Calculated properties

YZrPd6 (P4/mmm), (113) surface
functional: DFT (r2SCAN)
surface energy: 1.80 J/m2